Simulation summary

[r2SCAN-D4//ωB97X-D3(BJ)] gas-phase ion-pair formation e⁻ + ZrF4(py) → ZrF3(py)⁺ + F⁻ + e⁻, py: pyridine (remark: not checked against measurements): thermochemical threshold energy at 0 K = 8.82 eV
[PBE0-D3(BJ)/SMD//B3LYP-D4] the aqueous reaction Si(OH)3(NHBH2) + H3PO4 → BH2(NH2) + Si(OH)3(OP(O)(OH)2), undissociated molecules at 1 mol/L in pure water, no explicit solvent (remark: checked against only a few measurements): Gibbs energy of reaction at 25 °C = -48.7 kJ/mol
[PBEsol] TaSi₂ (space group P6₂22), Co(Ta) defect (remark: it's magnetic in only some functionals): local magnetic moment of the Co defect atom along the cell's = 0.00 μB
[PBEsol (partly with r2SCAN force constants) + T-matrix and Boltzmann transport] MgO (space group Fm-3m), Gd on Mg's site, charge +1, no free-carrier scattering, 1e20 defects/cm³ (remark: the same calculation in r2SCAN missed its lab check on dopants that give free carriers; the defect's scattering is probably a little low): lattice thermal conductivity at 300 K (with only the defect's force-constant change) = 43.5 W/(m K)